Q: What does r2SCAN give for a neutral silicon vacancy defect (Vac_Si) in orthorhombic Zr2PdSi2 [Immm] (35 atoms per supercell)?
A: The mean outward relaxation of the nearest neighbours around the defect is -0.102 angstrom and the maximum host-atom displacement Δr_max is 0.123 angstrom.

Q: What does HSE06 give for the (11-20) surface plane of trigonal Th2N2S [P-3m1] (8.0 Å slab)?
A: The calculated band gap is 2.5 eV.

Q: What does r2SCAN give for a neutral titanium-on-antimony antisite defect (Ti_Sb) (next to 6 Ti) in trigonal ZrTi3Sb2P2 [P3m1] (vs. pure elements, 32 atoms/cell)?
A: The energy of formation is 3.8 eV.

Task: estimate the PBEsol result for Ge substituting for In in Mg2HfIn [P4/mmm] (1 in 8).
Answer: substitution energy E_sub -0.4 eV

Q: What does PBEsol+U give for GdB2 [P6/mmm]?
A: The N(E) within ~0.2 eV of EF is 0.434 states/eV per atom, the average Fermi velocity is 5.141 10⁵ m/s, the spin polarization near the Fermi level is -29.92 % and the largest single-site spin moment (m_max) is 6.968 μ_B.

Q: What does r2SCAN give for a neutral strontium vacancy defect (Vac_Sr) in tetragonal Sr2IrPt3Al4 [P-4m2] (vs. pure elements, 30 atoms/cell)?
A: The energy of formation is 3.3 eV.

Task: estimate the r2SCAN result for a neutral Ni vacancy (site 1 of 2) in CoPdNi2 [I-4m2] (32-atom cell).
Answer: mean outward relaxation of the nearest neighbours around the defect -0.019 angstrom and maximum host-atom displacement Δr_max 0.063 angstrom

Task: estimate the LDA result for the (101) surface plane of tetragonal Ca4AlSn3 [I4/mcm] (8.0 Å slab) (remark: doubtful: it includes the strain energy of another functional's geometry).
Answer: surface energy per unit area 0.9 J/m²

Q: What does r2SCAN give for a neutral Hf-on-Nb antisite in LaHfNbN3 [P21/m] (24-atom cell)?
A: The mean outward relaxation of the nearest neighbours around the defect is -0.012 angstrom and the maximum host-atom displacement Δr_max is 0.075 angstrom.

Q: What does rVV10 give for the (010) surface of MgSn5Te6 [C2/m] (19.8 Å film)?
A: The electron affinity (EA) is 4.3 eV.

Task: estimate the PBEsol result for monoclinic Cd3Zn3Se5Te [Cm].
Answer: mean atomic volume 26 Å3/atom

Q: What does PBEsol give for hexagonal Ti4GaSn [P-6m2]?
A: The formation enthalpy is -0.4 eV/atom.

Q: What does HSE06 give for the (100) surface of SnSi4C2Ge3 [Imm2] (7.0 Å film) (remark: doubtful: it includes the strain energy of another functional's geometry)?
A: The surface energy per unit area is 0.9 J/m².

Task: estimate the LDA result for CaCdI4 [C2/m].
Answer: CBM effective mass 0.30 m₀

Q: What does r2SCAN+rVV10 give for a neutral magnesium-on-strontium antisite defect (Mg_Sr) (next to 7 Zn) in orthorhombic ordered SrMg0.25Zn0.75 [Pmm2] (vs. pure elements, 32 atoms/cell)?
A: The energy of formation is 0.6 eV.

Task: estimate the PBEsol result for a film with its surfaces parallel to the (0001) planes of Fe2Al (~10 Å thick ({111} of the parent cubic lattice), outermost Fe replaced by Mn).
Answer: N(E) within ~0.2 eV of EF 0.550 states/eV per atom, spin polarization near the Fermi level -5.66 % and largest single-site spin moment (m_max) 3.469 μ_B